{"compound": "beta-Si3N4", "space_group": "P63/m", "system": "C on Si's site, charge -2, atom: Si with 4 N at 1.72 to 1.90 Å and 1 C at 1.94 Å, 1.9 Å from the defect", "method": "DFT (r2SCAN)", "ground-state Bader charge of Si [e]": 3.06, "Δq_Bader(Si) relative to the pristine bulk [e]": -0.02}
{"compound": "dried amorphous SiO2, with strained, exposed Si and 1.4 free OH per nm²", "system": "surface Si atom (bonded to H and 3 O; 1.4 Å below the adsorbate-free surface's top heavy atom) beside reacted SiHMe3 (split into C3H9Si (on O) and H (on Si)), coverage 0.69 per nm²", "method": "r2SCAN on r2SCAN+rVV10 geometries", "remark": "one small patch, and a learned potential made the glass; the surface is metastable, as it has a lower form; other products may be lower", "ground-state Bader charge of Si [e]": 3.10, "Bader charge on Si in the core-hole state, including the charge of the hole [e]": 3.08}
{"compound": "clean (100) surface of silicon with p(2×2) ordering of buckled dimers", "system": "surface Si atom (bonded to 3 Si, and to Al of the adsorbate; 0.2 Å below the adsorbate-free surface's top heavy atom) beside intact adsorbed AlEt3, coverage = 0.85/nm2", "method": "r2SCAN on r2SCAN+rVV10 geometries", "remark": "at best metastable, as a reacted form is lower", "ground-state Bader charge of Si [e]": -0.01, "Bader charge on Si in the core-hole state, including the charge of the hole [e]": -1.36}
{"compound": "clean NiSi(010) surface (indexed in Pnma with b as the shortest axis)", "system": "surface Si atom (bonded to 6 Ni, and to Zr of the adsorbate; 1.4 Å below the adsorbate-free surface's top heavy atom) beside intact adsorbed ZrCl4, coverage = 0.89/nm2", "method": "r2SCAN on r2SCAN+rVV10 geometries", "remark": "the thin slab distorts; the surface is metastable, as it has a lower form; a bond of the surface opens", "ground-state Bader charge of Si [e]": 0.20, "Bader charge on Si in the core-hole state, including the charge of the hole [e]": -0.51}